DFT results

We ran r2SCAN on Ca$_4$Cu$_3$Au in Pmm2, #25 and found that its d$_{NN}$(Cu–Cu) is 2.45 Å, its first-neighbor distance r(Cu–Au) is 2.60 Å, its first-neighbor distance r(Ca–Cu) is 2.97 Å and its first-neighbor distance r(Ca–Au) is 3.10 Å. We ran r2SCAN on Ba$_3$Cu in P4/mmm, #123 and found that its first-neighbor distance r(Ba–Cu) is 3.42 Å and its d$_{NN}$(Ba–Ba) is 3.69 Å. We ran r2SCAN on Mg$_2$NiRuAs$_2$ in Ibam, #72 and found that its first-neighbor distance r(Ni–As) is 2.45 Å, its first-neighbor distance r(Ru–As) is 2.49 Å and its first-neighbor distance r(Mg–As) is 2.70 Å. When SrMn2(PO4)2 in R-3 is calculated with r2SCAN+U, the first-neighbor distance r(P–O) is 1.51 Å, the first-neighbor distance r(Mn–O) is 2.13 Å and the first-neighbor distance r(Sr–O) is 2.84 Å. When Ba2Au3SnGe4 in P-4m2 is calculated with r2SCAN, the first-neighbor distance r(Au–Ge) is 2.61 Å, the first-neighbor distance r(Sn–Ge) is 2.79 Å and the first-neighbor distance r(Ba–Ge) is 3.49 Å. When Au$_2$SbTe in R3m, #160 is calculated with r2SCAN, the first-neighbor distance r(Au–Sb) is 2.74 Å, the d$_{NN}$(Au–Au) is 2.80 Å and the first-neighbor distance r(Au–Te) is 2.81 Å. When Rb$_3$TlBr$_4$ in I4/mmm, #139 is calculated with r2SCAN+rVV10, the first-neighbor distance r(Tl–Br) is 3.33 Å and the first-neighbor distance r(Rb–Br) is 3.39 Å. We ran r2SCAN on LaWGe$_3$ in P6$_3$/mmc, #194 and found that its d$_{NN}$(Ge–Ge) is 2.55 Å, its first-neighbor distance r(W–Ge) is 2.60 Å and its first-neighbor distance r(La–Ge) is 3.17 Å.